DFT results

Task: estimate the LDA result for cubic ScWF₆ (Fm3̄m).
Answer: formation energy -3.0 eV/atom

Q: What does MACE-MPA-0 (machine-learned potential) give for orthorhombic MgPb₂Sn₂Se₅ (Imm2)?
A: The formation energy is -0.6 eV/atom.

Task: estimate the MS2 result for hexagonal W₂Ru₃Pt₃ (P6̄m2).
Answer: formation energy -0.2 eV/atom

Q: What does HSE06 give for SrCaS4 (P2/c)?
A: The formation energy is -1.5 eV/atom.

Task: estimate the r²SCAN result for orthorhombic ordered Al₀.₆In₀.₄As (Imm2).
Answer: formation energy -0.5 eV/atom

Q: What does r²SCAN give for Cs2YScS4 (P-3m1)?
A: The formation energy is -2.1 eV/atom.

Task: estimate the r2SCAN+SOC result for hexagonal Ca₃ZnAl₃Ge₂ (P6̄2m).
Answer: formation energy -0.5 eV/atom

Task: estimate the PBEsol result for ZnInGaTe4 (I-4).
Answer: formation energy -0.3 eV/atom